Computed values

| Compound | Space group | Case | Theory | Remark | E_form [eV] |
|---|---|---|---|---|---|
| W3B | Cmcm, orthorhombic | neutral V_{W} (11-fold site), in the boron-rich limit, using a cell of 24 atoms | r2SCAN | - | 2.81 |
| ordered PdIn0.75Al0.25 | P4/mmm, tetragonal | neutral Pd_{Al}, pure-element reservoirs, 32-atom supercell | r2SCAN | doubtful | 1.30 |
| Cd6STe5 | P3m1 | neutral Cd vacancy (site 1 of 6), 36-atom cell, from the pure elements | PBEsol | - | 2.73 |
| In4NAs2Sb | R3m, rhombohedral | neutral In_{As} (site 1 of 2), pure-element reservoirs, 32-atom supercell | MACE-MPA-0 (machine-learned potential) | - | 1.54 |
| MgCd5Te6 | P-4m2, tetragonal | neutral Cd_{i}, pure-element reservoirs, 24-atom supercell | PBEsol | doubtful | 1.48 |
| SrNiGe2 | P2/m, monoclinic | neutral V_{Ge} (site 3 of 3), pure-element reservoirs, 32-atom supercell | AM05 | doubtful: it includes the strain energy of another functional's geometry | 1.91 |
| LiSr4Fe3O12 | Im-3m, cubic | neutral O_{i}, pure-element reservoirs, 40-atom supercell | PBEsol | - | 1.42 |
| Ca2RhAl3 | R-3m, rhombohedral | neutral V_{Rh}, pure-element reservoirs, 24-atom supercell | rev-vdW-DF2 | doubtful: it includes the strain energy of another functional's geometry | 2.28 |
| Si7C | I-42m, tetragonal | neutral V_{Si} (site 1 of 3), in the silicon-rich limit, using a cell of 32 atoms | SCAN | doubtful: it includes the strain energy of another functional's geometry | 3.70 |
| LuPO4 | I41/a | neutral Li interstitial, 24-atom cell, from the pure elements | PBEsol | - | 2.81 |
| Ga4B2As5Sb | P3m1 | neutral B vacancy (site 1 of 2), 36-atom cell, from the pure elements | MACE-MPA-0 (machine-learned potential) | - | -0.05 |
| Pt5NiGe4 | Amm2 | neutral Pt vacancy (site 3 of 3), 30-atom cell, from the pure elements | PBEsol | - | 1.06 |
| Pb5Sn2Se7 | Immm, orthorhombic | neutral V_{Se} (site 4 of 4), pure-element reservoirs, 28-atom supercell | r2SCAN | - | 2.54 |
| La2Rh3Al | R-3m, rhombohedral | neutral H_{i}, pure-element reservoirs, 24-atom supercell | HSE06 | doubtful: it includes the strain energy of another functional's geometry | -0.09 |
| Hf6TiC5N2 | Cm, monoclinic | neutral V_{N} (next to 3 Hf and 3 Ti), pure-element reservoirs, 42-atom supercell | HSE06 | doubtful: it includes the strain energy of another functional's geometry | 2.50 |
| ZrIn2Ga | P4/mmm, tetragonal | neutral V_{In}, pure-element reservoirs, 32-atom supercell | MACE-MPA-0 (machine-learned potential) | - | 0.24 |